Simulation summary

* AsH3 adsorbed on a free monolayer of MoS2, with one top S in 16 missing, coverage 0.72 per nm², intact: rev-vdW-DF2//r2SCAN+rVV10 (remark: not checked against measurements) adsorption energy, negative when adsorption is favourable -0.24 eV
* a-HfO$_{2}$-coated WS$_{2}$ monolayer, O dangling bond (backed by three Hf) (charge -1; 1.6 Å into the amorphous HfO2 from the interface; nearest its centre are O at 0.0 Å, Hf at 2.1 Å and Hf at 2.2 Å) in a stack: PBEsol on HSE06+D3(BJ) geometries (remark: atoms' shifts narrowly missed their lab check; one small model of the interface) defect-induced chemical shift of the oxygen 1s binding energy (initial state, one atom, higher-valued of 2 environments at 2.6 Å from the defect centre) -0.14 eV, defect-induced O 1s BE shift in the initial-state approximation (one atom, 2.7 Å from the defect center) -0.27 eV, defect-induced O 1s BE shift in the initial-state approximation (one atom, 3.0 Å from the defect center) -0.24 eV, defect-induced S 2p BE shift in the initial-state approximation (one atom, 3.2 Å from the defect center) -0.23 eV, defect-induced O 1s BE shift in the initial-state approximation (one atom, 3.4 Å from the defect center) -0.12 eV, defect-induced O 1s BE shift in the initial-state approximation (one atom, 3.8 Å from the defect center) -0.13 eV
* cleavage of the Si–O bond of Si(CH$_{3}$)(OH)$_{2}$–OSi(OH)$_{3}$, a molecular model of a low-κ organosilicate dielectric, by HF together with H$_{3}$PO$_{4}$ in water, reactants plus 3 explicit H2O, preformed etchant complex conc. 1 M, associative mechanism: LC-ωPBE-D3(BJ)/SMD//B3LYP-D4 (remark: this method missed its lab check; the change with temperature is unreliable) log10 k (Eyring, per bond, k in s⁻¹, 80 °C, 1 M preassociated etchant) 0.8, log10 k (Eyring, per bond, k in s⁻¹, 160 °C, 1 M preassociated etchant) 0.7
* cassiterite (tin dioxide), substitutional Sc on the Sn site, charge 0, spin 1/2, about Cs symmetry, nucleus: Sc with 6 O at 2.02 to 2.26 Å, part of the defect, 2.26 Å from the atom with the most spin: r2SCAN on HSE06 geometries site spin magnetisation (Voronoi-cell integration) -0.011 electrons
* C on Si's site near the interface of nitrided SiO2 on the polar faces of 4H-SiC, 1.1 Å into the 4H-SiC from interface 2, the C face, (000-1), of 4H-SiC against nitrided SiO2, at a site bonded to 2 C + 2 N: DFT-HSE06 (remark: one site in one model; one charge is only metastable; this method missed its lab check) E$_{t}$ − E$_{v}$ (-2/-3), 4H-SiC 4.13 eV, E$_{C}$ − E(-2/-3) for 4H-SiC -1.00 eV, Fermi level above the amorphous SiO$_{2}$ VBM at which charge states -2 and -3 have equal formation energy 6.41 eV, separation between the amorphous SiO$_{2}$ conduction-band edge and the -2/-3 trap level, E$_{C}$ − E$_{t}$ 1.06 eV
* H/Si(001)-(2×1) (fully covered apart from the reacting sites), band of the antisymmetric Si-C stretch of C bonded to four Si (mixed with the Si-Cl stretch of Cl bonded to Si; the lower in wavenumber of 2 such; one mode per cell) at the reacting site after the step SiH2Cl2(g) → SiH2Cl* + Cl* (at the two atoms of one dimer (bare Si and bare C)), cell area 2.4 nm²: r2SCAN+rVV10 (remark: the product may have lower forms) ω$_{harm}$ 591 1/cm, harmonic frequency ω of the deuterated analog (D for H) 565 1/cm
* amorphous silicon nitride with excess silicon and 13 at.% incorporated H (SiN:H, simulated as Si$_{52}$N$_{56}$H$_{16}$), reaction Si-Si + H2 → Si-H + H-Si of one molecule with one Si-Si bond, at one 2.37 Å bond picked as typical, with the attacked Si bonded to 2 N and 2 Si, and the leaving Si to 1 H, 2 N and 1 Si at angles of 100°, 114° and 119° to the bond: rev-vdW-DF2 on r2SCAN+rVV10 geometries (remark: the same calculation in r2SCAN+rVV10 missed its lab check on reaction energies; the glass is a bond-switching model) E(product) − E(empty glass) − E(free molecule) 0.89 eV
* beta-silicon nitride (#176), Hf–vacancy defect pair ($\mathrm{Hf_{Si}}$–$\mathrm{V_{N}}$), lowest formation energy configuration for each q: DFT-r2SCAN (remark: not checked against measurements) lowest principal value of the elastic dipole tensor for q = -1, E$_{F}$ = E$_{VBM}$ (positive = expansive) 10.0 eV, intermediate principal value of the elastic dipole tensor (positive = expansive) for charge state -1, Fermi level at the VBM 13.1 eV, largest principal value of the elastic dipole tensor in charge state -1 with the Fermi level at the VBM (positive for lattice expansion) 18.3 eV